DFT results

Ti5Si3N (space group P63/mcm, no. 193); r2SCAN; formation energy from the elements: -1.1 eV per atom
TiZr3N5 (space group Cm, no. 8); r2SCAN; formation energy from the elements: -1.8 eV per atom
SnPtTh (space group F-43m, no. 216); r2SCAN; ε∞ (r2SCAN): 21.94
AlGa2MnO6 (space group P-1, no. 2); HSE06; average volume per atom: 10 A^3/atom
BaSe2 (space group C2/c); r²SCAN+rVV10; shear modulus μ: 13 GPa; E: 35 GPa
WCdCa5O6F6 (space group P1, no. 1); r2SCAN; net magnetic moment μ: 0.0 μB/atom
Nb5Ge4 (space group Pnma, no. 62); r2SCAN; shear modulus μ: 73 GPa; E: 192 GPa
KGa2AsS2 (space group P-4m2); r²SCAN+rVV10; average volume per atom: 23 A^3/atom
Pt4YK (space group R-3m, no. 166); PBEsol; average volume per atom: 19 A^3/atom
HfZnN2 (space group P3m1, no. 156); r2SCAN; crystallographic density Dx: 9.37 g/cc; energy relative to the most stable decomposition products: -69 meV/atom; cohesive energy: 5.53 eV per atom
SrNaSb (space group P-62m, no. 189); HSE06; calculated minimum direct band gap: 1.58 eV
W8Ca7RaO32 (space group P1, no. 1); r²SCANh; net magnetic moment μ: 0.0 μB/atom
Cr5O12 (space group Ia-3d, no. 230); r²SCAN+U; shear modulus μ: 38 GPa; E: 96 GPa
NbTa3La2Cs2O14 (space group Cm, no. 8); r2SCAN; crystallographic density Dx: 6.75 g/cc; energy relative to the most stable decomposition products: -2 meV/atom; cohesive energy: 6.80 eV per atom
FeHfSi2 (space group Pbam, no. 55); r2SCAN; shear modulus μ: 112 GPa; E: 270 GPa
AlScO3 (space group R3c, no. 161), (11-20) face, against: SiC; HSE06, as a correction to r²SCAN; IP (HSE06): 8.03 eV; EA (HSE06): 1.38 eV
Al7BN8 (space group Cm, no. 8); r2SCAN; net magnetic moment μ: 0.0 μB/atom
Al13Zr5Ge2 (space group Immm, no. 71); r2SCAN; formation energy from the elements: -0.5 eV per atom
Sn8AlIn14Zn8GdSb32 (space group P-4, no. 81); r²SCAN+rVV10; average volume per atom: 33 A^3/atom
PtPd3Sb4 (space group P2/m, no. 10); r2SCAN; average volume per atom: 21 A^3/atom
ZnIr4 (space group I4/m, no. 87), (1 2 1) face, slab: large; RPBE; RPBE-calculated hydrogen adsorption energy ΔE_H*: -0.47 eV; RPBE-calculated oxygen adsorption energy ΔE_O*: 0.63 eV; DFT-RPBE ΔΔE_ads(H − O): -1.09 eV
Cu2GeTe3 (space group Cc), (100) surface; r²SCAN+rVV10; surface formation energy: 0.5 J m⁻²
Sn2Ba5O9 (space group C2, no. 5); HSE06; calculated minimum direct band gap: 4.16 eV
Rh5Ge3 (space group P-3m1, no. 164), (11-20) face; r2SCAN; surface formation energy: 1.6 J m⁻²